Computed values

| formula | symmetry | case | theory | remark | result |
|---|---|---|---|---|---|
| amorphous indium gallium zinc oxide with an atomic ratio of In:Ga:Zn = 1:4:1 | - | O atom (bonded to 1 Ga and 2 Zn; 3.99 Å from the defect) at interstitial H (charge +1; as a hydroxyl; nearest metals Ga at 2.3 Å, In at 2.8 Å, Ga at 3.0 Å, Zn at 3.1 Å and Ga at 3.2 Å) | LAK on r²SCAN geometries | such values missed their lab check; a learned potential made the glass; includes a lasting rearrangement of the glass | quadrupole coupling C_Q of ¹⁷O 3.93 MHz |
| adsorbate-free Rh(111) surface | - | ordered monolayer of the sulfonic acid C18H38O3S (R-SO3H → RSO3* + ½ H2, R = octadecyl) | r²SCAN+rVV10 on rev-vdW-DF2 geometries | not checked against measurements; a small difference, which magnifies errors | reaction energy per added molecule (on going from 3.22 to 4.02 per nm², negative if favourable) -3.8 eV; reaction energy per added molecule (on going from 4.02 to 4.60 per nm², negative if favourable) -2.9 eV |
| monoclinic HfO2 | P21/c | Lu on Hf's site next to W on Hf's site, charge 0, spin 1/2, about C1 symmetry, nucleus: O with 1 W at 1.93 Å and 2 Hf at 2.15 to 2.17 Å, 1.93 Å from the atom with the most spin | r²SCAN on HSE06 geometries | the sign means little, as η is near 1 | quadrupole coupling eQVzz/h of ¹⁷O -2.38 MHz |
| clean (0001) surface of β-Si3N4 | - | F atom (bonded to C, and to Si of the surface) of intact adsorbed CF4, areal coverage of 0.67 per square nanometer | PBEsol ΔSCF on r²SCAN+rVV10 geometries | its lab check passed, but had no case like this; the surface is metastable, as it has a lower form; at best metastable, as a reacted form is lower | core-level F 1s binding energy (from the vacuum level of the adsorbate-free surface, calibrated to one measured line) 694.96 eV |
| amorphous indium gallium zinc oxide with an atomic ratio of In:Ga:Zn = 2:3:1 | - | O atom (bonded to 3 In; 3.62 Å from the defect) at interstitial H (charge -1; as a hydroxyl; nearest metals In at 2.6 Å, Ga at 2.8 Å, In at 2.9 Å, Ga at 3.0 Å and In at 3.1 Å) | HSE06 on r²SCAN geometries | such values missed their lab check; a learned potential made the glass; metals trap two of the electrons, and in HSE06 such forms are almost never as stable as charge +1; includes a lasting rearrangement of the glass | quadrupole coupling C_Q of ¹⁷O 5.59 MHz |
| lone Re ad-atom directly on GaN(10-10), with no layer in between | - | - | rev-vdW-DF2 | the same calculation in r2SCAN+rVV10 missed its lab check on barriers; the adatom is metastable, as it's lower once it enters or rearranges the surface; assumes that the spin changes freely along the path | hopping diffusion barrier in the easiest direction 1.112 eV; hopping diffusion barrier in the second easiest direction 2.639 eV |
| α-cristobalite SiO2(101) surface with 4.9 single silanol groups per nm² | - | N atom (in C4H12NO3Si; bonded to 2 C and Si; accepting an H bond from O) of the adsorbed product of the step O-SiMe2(NMe2)* + O3 → O-SiMe(NMe2)(OOOMe)* (earlier: SiMe2(NMe2)2 binds at O-H and loses NMe2 as HNMe2), areal coverage of 0.61 per square nanometer | r²SCAN+rVV10 | the product may have lower forms | bond length N-C 1.47 Å; bond length N-Si 1.74 Å; hydrogen-bond length from H to its acceptor (accepted from O) 1.63 Å; height above the adsorbate-free surface's top heavy atom 1.7 Å |
| Sn_In-substituted γ-InSe (R3m) at an Sn fraction of 2% on the In site, 3.4×10²⁰ cm⁻³ | - | bulk layered crystal, periodic array of neutral dopants, site beside 3 Se and 1 In (in its layer's upper half, along z), at the undoped r2SCAN+rVV10 lattice, site symmetry m, no spin-orbit coupling | r²SCAN on r²SCAN+rVV10 geometries | not checked against measurements; another form is close in energy, and other methods may prefer it; its carriers are neither clearly free nor bound | shift of the valence band edge on doping (aligned at the host's cores) -0.014 eV; spectral weight kept by the valence band edge 99 %; share of the valence band edge on Sn 0.4 %; spin splitting of the valence band edge (minority minus majority) 0.006 eV |
| cubic CHf | Fm-3m | decohesion between adjacent (110) planes, cleaved between atomic layers 1.64 Å apart, each surface terminated by both Hf and C | r2SCAN | - | traction (at a rigid opening of 0.15 Å) 25.7 GPa; traction (at a rigid opening of 0.3 Å) 40.9 GPa; traction (at a rigid opening of 0.45 Å) 48.4 GPa; traction (at a rigid opening of 0.6 Å) 50.6 GPa; traction (at a rigid opening of 0.8 Å) 48.7 GPa; traction (at a rigid opening of 1.05 Å) 42.5 GPa |
| As impurity at the coincidence-matched Cu(111)/Ta(110) (bcc) heterointerface | - | one impurity atom per 0.78 nm², near-coincidence match of 14:10 surface cells, in-plane rotation 10.2°, misfit accommodated by straining the tantalum 3.1% and -2.7% | RPBE | the same calculation in r2SCAN missed its lab check; an idealized interface, with no sites tried inside the Ta; the conductor would break within itself first | Rice-Wang change in the work of separation per solute atom (negative if embrittling) (solute on the Ta fracture surface) -1.76 eV |
| amorphous indium gallium zinc oxide with an atomic ratio of In:Ga:Zn = 2:1:3 | - | O atom (bonded to 1 Ga and 3 Zn at 1.84 to 2.20 Å), defect-free, melt-quenched sample 5 | r2SCAN | such values missed their lab check; a learned potential made the glass; the sign means little, as η is near 1 | quadrupole coupling C_Q of ¹⁷O 1.76 MHz; field-gradient asymmetry η 0.99 |
| w-AlN | - | substitutional S impurity at the N site adjacent to a substitutional Sc impurity at the Al site (SN–ScAl), charge 0, spin 1/2, about Cs symmetry, nucleus: Sc with 4 N at 2.05 to 2.46 Å and 1 S at 2.39 Å, part of the defect and with the most spin | HSE06 | transition-metal guests' couplings missed their lab check; the orbital term is left out, and may be large | principal ⁴⁵Sc hyperfine value (smallest in size) -36.3 MHz; principal ⁴⁵Sc hyperfine value (middle in size) -52.8 MHz; principal ⁴⁵Sc hyperfine value (largest in size) -118 MHz; core-polarization part of the isotropic ⁴⁵Sc hyperfine coupling -87.3 MHz |
| Si3N4/Al0.25Ga0.75N system (polar Al0.25Ga0.75N orientations) | - | N atom (bonded to 3 Si at 1.71 to 1.77 Å; 5.1 Å from the defect's centre; 3.9 Å into the amorphous Si3N4 from the interface at the metal face (0001) of Al0.25Ga0.75N) at an N vacancy (charge +1; 1.2 Å into the amorphous Si3N4 from the interface at the metal face (0001) of Al0.25Ga0.75N) in a stack | r²SCAN ΔSCF on HSE06 geometries | atoms' shifts narrowly missed their lab check; one small model of the interface; includes this model's interface dipole | core-level N 1s binding-energy shift (relative to the mean line inside the Al0.25Ga0.75N without the defect) 0.45 eV |
| Nb-O bond breaking by F⁻(aq) in Nb2O5 modeled as a NbO(OH)2-ONbO(OH)2 cluster | - | 3 extra explicit H2O, [etchant] = 1 M, incoming ligand coordinates to the metal first | B3LYP-D4/C-PCM | this method missed its lab check; rough, as its top isn't a saddle; the metal has fewer neighbors than in many solids, so may react far more easily than its film; the metal may hold too few waters; ωB97M-V's barriers on metals are below measured ones; forms with a further bridge, which can be much lower, were left out | Gibbs energy rise at 25 °C (between the two points that set ωB97M-V's barrier) 41.1 kJ/mol |
| H atom transfer from adsorbed CNH2 to the Si-terminated Mo5Si3(110) surface, leaving CNH* | - | - | harmonic transition-state theory on r²SCAN+rVV10//rev-vdW-DF2 | the same calculation in rev-vdW-DF2 missed its lab check on barriers | log10 of the forward rate constant in s⁻¹ (200 °C) -2.6; log10 of the forward rate constant in s⁻¹ (300 °C) 0.0; log10 of the forward rate constant in s⁻¹ (400 °C) 1.9; log10 of the backward rate constant in s⁻¹ (300 °C, per site at unit coverages) 2.3 |
| [Ce(C2H4O2)(OH)(H2O)7]³⁺(aq) + C2H3O2⁻(aq) ⇌ [Ce(C2H3O2)2(H2O)6]²⁺(aq) + 2 H2O | - | ligand, in any protonation state: acetate | PBE0-D3(BJ)/SMD//B3LYP-D4 with no outer waters | the same calculation in ωB97M-V/SMD missed its lab check; the method's mean absolute error on like measurements is 10.0 log units | log10 of the binding constant at 25 °C 13.4 |
| amorphous In-Zn mixed oxide with a molar In-to-Zn ratio of 5:1 | - | Zn atom (neighbours O at 1.91, 1.97, 1.97 and 2.01 Å; nearest metal In at 3.01 Å), defect-free, melt-quenched sample 5 | LAK ΔSCF on r²SCAN geometries | not checked against measurements; a learned potential made the glass | core-level Zn 2p binding-energy shift (relative to its element's mean in the defect-free film) -0.19 eV |
| amorphous indium gallium zinc oxide with an atomic ratio of In:Ga:Zn = 2:1:2 | - | O atom (bonded to 2 Ga and 2 Zn; 3.90 Å from the defect) at an O vacancy (charge 0; the missing O was bonded to 2 In and 1 Zn; nearest metals In at 1.9 Å, Zn at 2.3 Å, Zn at 2.6 Å, In at 2.7 Å and Zn at 3.2 Å) | r2SCAN | not checked against measurements; a learned potential made the glass; it may ionize in a larger cell; with the core hole its sign may differ | initial-state O 1s binding-energy shift (relative to its element's mean in the defect-free film) 0.42 eV; initial-state O 1s binding-energy shift (relative to the same atom without the defect) 0.07 eV |
| bare β-Ga2O3(010) | - | etch step CHF3(g) → CF2 (near the surface, with no covalent bond to it) + F (on 2 Ga) + H (on 1 O) (CHF3 breaking its C-F bond), 1.37 nm² cell | transition-state theory on RPBE//r²SCAN+rVV10 | not checked against measurements; other bonds change too; the surface is metastable, as it has a lower form | log10 of the rate of crossing the barrier in s⁻¹ (from the gas at 1 Torr, per free site, 25 °C) -11.1; log10 of the rate of crossing the barrier in s⁻¹ (from the gas at 1 Torr, per free site, 250 °C) -5.6; log10 of the rate of crossing the barrier in s⁻¹ (from the gas at 1 Torr, per free site, 600 °C) -2.4 |
| gas-phase protolysis Pt(CH3)3Cp + HCl → Pt(CH3)3Cl + CpH | - | - | r²SCAN-D4 on a saddle from the learned potential OrbMol-v2 | not checked against measurements; DFT didn't confirm this saddle | transition-state electronic energy relative to the separated reactants (singlet path) 20.1 kJ/mol |
| Si dangling bond backed by N_2O, with added Cl, in the interface region of Si2N2O on a Si(001) substrate | - | within non-crystalline Si2N2O, 3.4 Å from interface no. 2 | r2SCAN | one site in one model; the site was built around H, so may be tight; a lower structure may be missing; not checked against measurements | passivation reaction energy (negative if exothermic) exchanging atoms with Cl2 molecules (Fermi level at mid-gap of Si) -0.38 eV; passivation reaction energy (negative if exothermic) from HCl, releasing 1/2 H2 (Fermi level at mid-gap of Si) 0.59 eV |
| Ge(111) with a single hydrogen atom chemisorbed on each first-layer germanium atom | - | etch step (*Ge)SiH(OH)2 + H2O(g) → *GeH + SiH(OH)3(g) (H2O breaking the last Si-Ge back bond), 1.25 nm² supercell | r²SCAN+rVV10 | its k-points omit Γ, so the gap may be too wide | highest occupied level of the slab (before the step, relative to vacuum) -5.02 eV; lowest unoccupied level of the slab (before the step, relative to vacuum) -3.53 eV; highest occupied level of the slab (after the step, with any gaseous product gone, relative to vacuum) -4.69 eV |
| hexagonal Si | P63/mmc | hexagonal-diamond structure, in tension along [10-10], other stresses relaxed | r2SCAN | - | shortest Si-Si distance (among the unstrained crystal's neighbours, at the highest stress) 2.36 Å; longest Si-Si distance (among the unstrained crystal's neighbours, at the highest stress) 2.73 Å |
| ordered Hf0.5Zr0.5O2 | Pc | O vacancy adjacent to a Zr vacancy (VO–VZr), on the O sublattice with 2 Hf and 1 Zr neighbours, average bond length 2.11 Å, total magnetization 1 μB for q = +1 and 0 μB for q = 0, in a metastable structure at q = 0 | r2SCAN | this method missed its lab check | transition level above valence band (+1/0) 0.79 eV; transition level below conduction band (+1/0) 3.67 eV |
| a Si dangling bond (backed by two Si and one Ge) near the interface of HfO2/SiO2 on Si0.75Ge0.25(001) strained to Si | - | 0.4 Å into the Si0.75Ge0.25 from interface 1, the upper (001) face of Si0.75Ge0.25 against SiO2, total charge 0, reaction: Si• + HCl → Si-Cl + H | r²SCAN+rVV10 | one path at one site in one model; an end point may not be fully relaxed; not checked against measurements | reaction energy from separated reactants to separated products 0.25 eV |
| the reaction CH4* → CH3* + H* on Al/Co-terminated CoAl(110) precovered with 7.7 CH3 per nm² | - | 0.91 nm² cell | RPBE//rev-vdW-DF2 | the barrier may be too high, as the path starts above the reactants' lowest state; the program warned about an electronic state | activation barrier from the adsorbed reactant 2.00 eV; energy of the transition state relative to the gas-phase reactant 2.07 eV; energy of the transition state less that on the clean surface, both relative to the gas 1.09 eV |
| amorphous indium gallium zinc oxide with an atomic ratio of In:Ga:Zn = 3:2:1 | - | O atom (bonded to 3 In; to 4 In without the defect; 2.41 Å from the defect) at an O vacancy holding one H (charge +1; as H on metal; the missing O was bonded to 2 In, 1 Ga and 1 Zn; nearest metals Ga at 1.9 Å, Zn at 2.1 Å, In at 2.3 Å, In at 2.7 Å and In at 3.2 Å) | LAK on r²SCAN geometries | such values missed their lab check; a learned potential made the glass | quadrupole coupling C_Q of ¹⁷O 4.30 MHz |
| amorphous indium gallium zinc oxide with an atomic ratio of In:Ga:Zn = 3:1:2 | - | O atom (bonded to 4 In; 2.72 Å from the defect) at interstitial H (charge -1; as H on metal; nearest metals Zn at 1.7 Å, In at 1.8 Å, In at 2.8 Å, In at 2.8 Å and Ga at 3.4 Å) | r2SCAN | such values missed their lab check; a learned potential made the glass; usually not the lowest form at this charge | quadrupole coupling C_Q of ¹⁷O 3.73 MHz; field-gradient asymmetry η 0.56 |
| breaking of the germanium–germanium bond in GeH(GeH3)2-GeH3 (a molecular model of germanium) by the OH⁻ anion with the N(CH3)4⁺ cation in water | - | microsolvated by 3 additional H2O, c(preassociated etchant) = 1 mol/L, direct path without an adduct | ωB97M-V/C-PCM//B3LYP-D4 | this method missed its lab check; no saddle was found, so a constrained structure stands in for it | Gibbs energy of the first transition state relative to the separated reactants (Ge-O forms and Ge-Ge breaks, 25 °C) 86.9 kJ/mol |
| amorphous In-Zn mixed oxide with a molar In-to-Zn ratio of 1:2 | - | O atom (neighbours Zn at 2.01 Å (which has 4 O), Zn at 2.01 Å (4 O), Zn at 2.04 Å (4 O), In at 2.21 Å (6 O)), undefected host, quenched structure no. 7, broadening width 1 eV, energies corrected to reproduce the experimental peak in ZnO | LAK with a full core hole on r²SCAN geometries | such values missed their lab check; a learned potential made the glass | onset of the O K-edge absorption (where the cross-section reaches 0.25 Mb) 532.02 eV; centroid of the O K-edge absorption (over 528 to 548 eV) 538.00 eV; peak energy of the O K-edge absorption (the only peak) 534.5 eV |
| tetragonal HfO4Si | I41/amd | substitutional N impurity at the O site adjacent to a substitutional P impurity at the Si site (NO–PSi), charge +1, spin 1/2, about Cs symmetry, nucleus: P with 3 O at 1.54 Å and 1 N at 1.63 Å, part of the defect, 1.63 Å from the atom with the most spin | HSE06 | the isotropic part lacks core polarization | isotropic ³¹P hyperfine coupling a -88.2 MHz; axial ³¹P hyperfine coupling b (A∥ = a + 2b) -2.19 MHz |
| monoclinic O2Zr | P21/c | substitutional Nb impurity at the Zr site adjacent to a substitutional Y impurity at the Zr site (NbZr–YZr), charge +1, spin 1/2, about C1 symmetry, nucleus: O with 1 Nb at 1.89 Å, 1 Zr at 2.23 Å and 1 Y at 2.24 Å, 2.86 Å from the atom with the most spin | PBEsol on HSE06 geometries | - | isotropic ¹⁷O hyperfine coupling a -3.29 MHz; axial ¹⁷O hyperfine coupling b (A∥ = a + 2b) -6.40 MHz; quadrupole coupling eQVzz/h of ¹⁷O -0.41 MHz; net spin on the atom (in its Voronoi cell) 0.041 electrons |